Computed values

When the recoil ejection of O from the surface of bare tetragonal SrTiO3(001), TiO2-ended (kick along the outward normal to the O atom, which has 2 O-Sr and 2 O-Ti bonds to the surface and is outermost, 1.21 nm² cell at 0 K, one trajectory after a recoil of 10.23 eV) is calculated with r²SCAN molecular dynamics, the m(O) within the atomic spheres at t = 54.08 fs is 1.14 μB and the m(O) within the atomic spheres at t = 69.53 fs is 1.26 μB.

When the recoil ejection of O from the surface of O-modified Al(100) (6.3 O nm⁻² added to the bare surface) (1.27 nm² slab at 0 K, outermost O with 3 bonds to substrate Al, launched at 11.14 eV along the outward normal, single run) is calculated with r²SCAN molecular dynamics, the m(O) within the atomic spheres at t = 4.72 fs is 0.00 μB, the m(O) within the atomic spheres at t = 9.95 fs is 0.00 μB, the m(O) within the atomic spheres at t = 15.13 fs is 0.50 μB, the m(O) within the atomic spheres at t = 22.81 fs is 0.90 μB, the m(O) within the atomic spheres at t = 32.21 fs is 1.07 μB and the m(O) within the atomic spheres at t = 41.24 fs is 1.17 μB.